DFT results

| Compound | Symmetry | System | Theory | Remark | Result | measured |
|---|---|---|---|---|---|---|
| Ir₇Ge₃Si | P6̄m2, #187 | - | GGA-PBEsol | doubtful: it relaxed to a cell whose proportions differ from the given one's by over 8% | calculated band gap 0.00 eV | - |
| Al₃Y₂Si₂ | C2/m, #12 | - | AM05 | - | density of states within about 0.2 eV of the Fermi level 0.299 states/eV per atom | - |
| ordered Cd₀.₆Zn₀.₄S₀.₂Te₀.₈ | Cm, #8 | - | HSE06 | - | bulk modulus 45 GPa | - |
| HI₃ | P2₁/m, #11 | external pressure of 6 GPa | sX-LDA | - | calculated band gap 0.42 eV | - |
| InSbSe₄ | P1, #1 | - | HISS | doubtful: it includes the strain energy of another functional's geometry | energy relative to the P2/m order -63.26 meV/atom | - |
| PbCd4S5 | I4/mmm | - | r²SCAN | - | volume 21.6 Å³ per atom | - |
| Pb₂BaTe₃ | P3̄m1, #164 | - | PET-OMAD-S (machine-learned potential) | - | volume 36.3 Å³ per atom | - |
| CuNaI₆ | P1̄, #2 | - | GGA-PBEsol | - | transverse speed of sound in a polycrystal 1.006 km/s; elastic Debye temperature 98.35 K | - |
| InAg₂AsS₄ | Aem2, #39 | - | r²SCAN | doubtful | hole mass (harmonic mean over directions) 1.947 m_e | - |
| Al₇Sb₅As₂ | R3m, #160 | -1% biaxial strain parallel to (0001) | HSE06 | - | calculated band gap 1.22 eV | - |
| NiFe₅Si₂ | P4̄m2, #115 | - | AM05 | - | volume 10.6 Å³ per atom | - |
| ordered Mg₀.₅Zn₀.₅Pd | Pm3̄m, #221 | - | SevenNet-0 (machine-learned potential) | - | bulk modulus 118 GPa | - |
| ScTaO4 | Cmmm | -1% uniaxial strain along [010] | B3LYP | - | calculated band gap 4.10 eV | - |
| ZnZr₂N | Cmcm, #63 | - | GGA-PBEsol | without LO-TO splitting | highest zone-center phonon frequency 549 cm⁻¹ | - |
| CsGeO₆Cl | P312, #149 | +1.6% strain applied along the [112̄0] axis | LDA | doubtful | hole mass (harmonic mean over directions) 5.145 m_e | - |
| beta-ZrSi | Cmcm, #63 | - | GGA-PBEsol | - | formation energy -1.03 eV per atom | ZrSi (phase not stated): formation enthalpy -154.81 kJ/mol (298 K) |
| Ag₆Si₂O₇ | P2/c, #13 | -1.5% strain applied along the [010] axis | GW (G₀W₀@PBEsol) | - | calculated smallest direct gap 1.396 eV; median energy of the optical transitions 6.821 eV | - |
| SnCo₃Y₃ | Cmcm, #63 | - | MACE-MPA-0 (machine-learned potential) | - | formation energy -0.35 eV per atom | - |
| BiGaPt₂Zr₂ | I4̄2d, #122 | biaxially strained by +2% in the (110) plane, cell otherwise fixed | GGA-PBEsol | - | mean electron effective mass 0.80 electron masses | - |
| ordered Hf₀.₇₅Zr₀.₂₅O₂ | I4̄2m, #121 | -1% biaxial strain parallel to (001) | LDA | - | calculated band gap 4.42 eV | - |
| FeReGe | P6₃/mmc, #194 | - | MACE-MPA-0 (machine-learned potential) | without LO-TO splitting | highest zone-center phonon frequency 238 cm⁻¹ | - |
| NiSr₂O₃F | P4/nmm, #129 | - | GGA-PBEsol | - | density of states within about 0.4 eV of the Fermi level 0.315 states/eV per atom; spin polarisation near the Fermi level 20.00 %; shear modulus (Hill average) 54.19 GPa; Young's modulus (Hill average) 140.3 GPa; elastic constant C11 200.1 GPa; elastic constant C12 80.77 GPa | - |
| C₁₁H₂₀N₂O₃ | P1, #1 | external pressure of 2 GPa | r2SCAN+D3(BJ) | doubtful | hole mass (harmonic mean over directions) 4.251 m_e | - |
| Ni₂Cu₂LiLa | P3̄m1, #164 | - | N12 | - | density of states within about 0.2 eV of the Fermi level 0.494 states/eV per atom | - |
| SbSc₃S₄Te₂ | Cm, #8 | - | r²SCAN | - | formation energy -1.31 eV per atom | - |
| Li₄H₁₆As₃PC₄O₁₂ | P1, #1 | - | HISS | - | calculated smallest direct gap 7.596 eV | - |
| Cu5SnPb | P4/mmm | - | PET-OMat-S (machine-learned potential) | - | volume 16.6 Å³ per atom | - |
| Hf2Si | I4/mcm | +3% uniaxial strain along [100] | MN12-SX | - | density of states within about 0.2 eV of the Fermi level 0.263 states/eV per atom | - |
| ordered HfS₀.₅Se₁.₅ | P3m1, #156 | - | r²SCAN | - | mean electron effective mass 0.51 electron masses | - |
| Cu₃Sr₂O₅ | Cmmm, #65 | +0.8% strain applied along the [100] axis | HSE06 | - | calculated band gap 0.00 eV | - |
| TiZrVTe6 | Cm | -0.8% biaxial strain in the (001) plane | HSE06 | - | net magnetic moment 0.20 μB per atom | - |
| Sb₆MoO₁₂ | R3̄, #148 | - | GGA-PBEsol | - | mean electron effective mass 0.97 electron masses | - |